DFT results

HSE06 on r²SCAN geometries predicts that an O atom (bonded to 3 In and 1 Ga; 3.18 Å from the defect) at an O vacancy holding two H (charge 0; as two H on metals; the missing O was bonded to 2 In and 2 Ga; nearest metals Ga at 2.2 Å, Ga at 2.2 Å, In at 2.3 Å, In at 2.8 Å and In at 3.4 Å) in amorphous In-Ga oxide (In:Ga = 1:1) (remark: such values missed their lab check; a learned potential made the glass) has a nuclear quadrupole coupling constant C_Q of ¹⁷O of 3.45 MHz.
HSE06 on r²SCAN geometries predicts that an O atom (bonded to 2 In and 2 Ga at 1.92 to 2.34 Å) in a-In-Ga-O (cation ratio In:Ga = 1:2) (defect-free, quenched sample 5) (remark: such values missed their lab check; a learned potential made the glass) has a nuclear quadrupole coupling constant C_Q of ¹⁷O of 4.77 MHz.
r²SCAN gives an O atom (bonded to 4 In at 2.13 to 2.26 Å) in amorphous In-Zn oxide (In:Zn = 2:1) (defect-free, quenched sample 3) (remark: such values missed their lab check; a learned potential made the glass) a nuclear quadrupole coupling constant C_Q of ¹⁷O of -3.01 MHz and a ηQ of 0.62.
HSE06 on r²SCAN geometries gives an O atom (neighbours Ga at 1.87 Å (which has 4 O), Zn at 1.99 Å (4 O), Zn at 2.02 Å (4 O), Zn at 2.26 Å (3 O); 3.45 Å from the defect) at an O vacancy (charge 0; the missing O was bonded to 4 Zn; nearest metals Zn at 1.6 Å, Zn at 1.8 Å, Zn at 1.8 Å, Zn at 2.9 Å and Zn at 3.1 Å) in amorphous mixed oxide of indium, gallium and zinc in the atomic proportions 1:3:6 (remark: such values missed their lab check; a learned potential made the glass; the sign means little, as η is near 1) a nuclear quadrupole coupling constant C_Q of ¹⁷O of 1.75 MHz and a ηQ of 0.92.
LAK on r²SCAN geometries gives an O atom (bonded to 2 In and 1 Ga; 3.98 Å from the defect) at interstitial H (charge +1; as a hydroxyl; nearest metals Zn at 2.4 Å, In at 2.5 Å, Zn at 2.5 Å, Ga at 2.6 Å and Zn at 2.7 Å) in amorphous mixed oxide of indium, gallium and zinc in the atomic proportions 3:2:1 (remark: such values missed their lab check; a learned potential made the glass) a nuclear quadrupole coupling constant C_Q of ¹⁷O of 5.29 MHz.
HSE06 on r²SCAN geometries gives an O atom (bonded to 4 In; 2.42 Å from the defect) at an O vacancy (charge +2; the missing O was bonded to 4 In; nearest metals In at 2.2 Å, In at 2.4 Å, In at 2.7 Å, In at 2.7 Å and In at 3.3 Å) in amorphous In-Ga oxide (In:Ga = 3:1) (remark: such values missed their lab check; a learned potential made the glass; includes a lasting rearrangement of the glass) a nuclear quadrupole coupling constant C_Q of ¹⁷O of -1.87 MHz.
r²SCAN predicts that an O atom (bonded to 2 In and 1 Ga at 1.87 to 2.14 Å) in amorphous mixed oxide of indium, gallium and zinc in the atomic proportions 2:3:1 (defect-free, quenched sample 3) (remark: such values missed their lab check; a learned potential made the glass) has a nuclear quadrupole coupling constant C_Q of ¹⁷O of 3.79 MHz and a ηQ of 0.26.
HSE06 on r²SCAN geometries gives an O atom (bonded to 2 Ga and 1 Zn at 1.81 to 2.01 Å) in amorphous mixed oxide of indium, gallium and zinc in the atomic proportions 1:4:1 (defect-free, quenched sample 3) (remark: such values missed their lab check; a learned potential made the glass) a nuclear quadrupole coupling constant C_Q of ¹⁷O of 5.34 MHz.
r²SCAN predicts that an O atom (bonded to 2 Ga and 1 Zn; to 2 Ga and 2 Zn without the defect; 3.58 Å from the defect) at interstitial H (charge -1; as a hydroxyl; nearest metals Zn at 2.4 Å, Zn at 2.5 Å, Ga at 2.6 Å, Zn at 2.7 Å and Ga at 2.9 Å) in a-Ga-Zn-O (cation ratio Ga:Zn = 1:1) (remark: such values missed their lab check; a learned potential made the glass; metals trap two of the electrons) has a nuclear quadrupole coupling constant C_Q of ¹⁷O of 4.00 MHz and a ηQ of 0.70.
LAK on r²SCAN geometries predicts that an O atom (bonded to 4 Zn; 3.00 Å from the defect) at an O vacancy (charge 0; the missing O was bonded to 1 Ga and 2 Zn; nearest metals Ga at 1.5 Å, Zn at 1.5 Å, Zn at 1.8 Å, Ga at 3.1 Å and Zn at 3.2 Å) in a-Ga-Zn-O (cation ratio Ga:Zn = 1:5) (remark: such values missed their lab check; a learned potential made the glass) has a nuclear quadrupole coupling constant C_Q of ¹⁷O of -1.96 MHz.
HSE06 on r²SCAN geometries gives an O atom (bonded to 1 In and 3 Zn; to 1 In and 2 Zn without the defect; 2.78 Å from the defect) at interstitial H (charge -1; as a hydroxyl; nearest metals Ga at 2.5 Å, Zn at 2.6 Å, Zn at 2.6 Å, Zn at 2.9 Å and Ga at 2.9 Å) in amorphous In-Ga-Zn oxide (In:Ga:Zn = 1:1:4) (remark: such values missed their lab check; a learned potential made the glass; it may ionize in a larger cell; metals trap two of the electrons, and in HSE06 such forms are almost never as stable as charge +1) a nuclear quadrupole coupling constant C_Q of ¹⁷O of -1.86 MHz.
HSE06 on r²SCAN geometries gives an O atom (bonded to 3 Ga at 1.82 to 1.95 Å) in a-Ga-Zn-O (cation ratio Ga:Zn = 5:1) (defect-free, quenched sample 4) (remark: such values missed their lab check; a learned potential made the glass) a nuclear quadrupole coupling constant C_Q of ¹⁷O of 5.02 MHz.